Simulation summary

At the r²SCAN level, monoclinic FeSrAsO (space group P2₁/m, No. 11) shows a formation enthalpy of -1.56 eV/atom.
According to r²SCAN, trigonal calcium magnesium beryllium phosphide (CaMgBe₄P₄) (space group P-3m1, No. 164) has a formation enthalpy of -0.71 eV/atom.
According to r²SCAN, CsAuHg (space group Pnma) has a formation enthalpy of -0.28 eV/atom.
At the PBE0 level, triclinic calcium palladium rhodium fluoride (Ca₄Pd₃RhF₁₆) (space group P-1, No. 2) shows a formation enthalpy of -2.75 eV/atom.
According to r²SCAN, CrSi3 (space group Pmma) has a formation enthalpy of -0.10 eV/atom.
According to r2SCAN+rVV10, orthorhombic lanthanum nickel selenide (La₂Ni₂Se₅) (space group Pnma, No. 62) has a formation enthalpy of -1.40 eV/atom.
At the r²SCAN level, trigonal indium molybdenum oxide (InMoO) (space group P-3m1, No. 164) shows a formation enthalpy of -0.87 eV/atom.
At the r2SCAN+rVV10 level, monoclinic SnGe₂Sb (space group C2/m, No. 12) shows a formation enthalpy of 0.05 eV/atom.
According to r²SCAN, orthorhombic magnesium manganese germanide (MgMn₄Ge₃) (space group Ama2, No. 40) has a formation enthalpy of -0.17 eV/atom.
At the r²SCAN level, BaSO4 (space group I-42m) shows a formation enthalpy of -2.40 eV/atom. Experimentally, BaSO4 (Pnma) has a formation enthalpy of -1473.2 kJ/mol (298 K).
At the r²SCAN level, triclinic gallium boride (Ga₆B) (space group P1, No. 1) shows a formation enthalpy of 0.09 eV/atom.
According to r²SCAN, tetragonal aluminum tantalum oxide (AlTaO₄) (space group I4₁md, No. 109) has a formation enthalpy of -3.17 eV/atom.
At the HSE level, tetragonal mercury arsenide (HgAs₂) (space group P4₁2₁2, No. 92) shows a formation enthalpy of 0.00 eV/atom.
At the r²SCAN level, monoclinic calcium gold gallium oxide (CaAuGaO₄) (space group C2/c, No. 15) shows a formation enthalpy of -1.77 eV/atom.
At the r2SCANh level, orthorhombic TiAgNS (space group Pmmn, No. 59) shows a formation enthalpy of -1.09 eV/atom.
At the r2SCAN+U+rVV10 level, monoclinic Fe₆O₈(OH)₂·H₂O (space group C2, No. 5) shows a formation enthalpy of -1.50 eV/atom.